First-principles data

Crystal & Symmetry & Theory & Remark & Reciprocal of the direction-averaged inverse hole effective mass [m₀] \\
\hline
MgAlInHfO$_6$ & R3, No. 146 & MVS & doubtful & 3.038 \\